First-principles data

Formula & Space group & System & Method & Bulk modulus [GPa] \\
\hline
cubic AuZn₃ & Pm3̄m & - & DFT (PBE) & 95 \\
InAlSb2 & P3m1 & - & PET-OMat-S+D3(BJ) (machine-learned potential) & 46 \\
hexagonal InGa₂As₃ & P6₃mc & - & PET-OMat-S+D3(BJ) (machine-learned potential) & 60 \\
hexagonal Li₂Ag & P6/mmm & - & DFT (PBE) & 34 \\
cubic TaMo₃C₄ & Pm3̄m & using the TaTi₃C₄ cell parameters & SevenNet-0 (machine-learned potential) & 337 \\
monoclinic Ge₃C & Cm & - & DFT (PBE) & 82 \\
Sn2Hg3Se4Te & I4mm & - & PET-MAD-S 1.6 (machine-learned potential) & 34 \\
rhombohedral Hf₃Ge₃N₈ & R3̄m & - & PET-OMAD-S (machine-learned potential) & 216 \\
tetragonal Sc₂InN₃ & I4/mmm & - & DFT (PBE) & 183 \\
tetragonal BHfN₂Cl & I4̄m2 & - & DFT-LDA & 159 \\
In2GaP3 & Cc & - & DFT (PBE) & 62 \\
trigonal NbSiC₂ & P3m1 & - & DFT (PBEsol) & 200 \\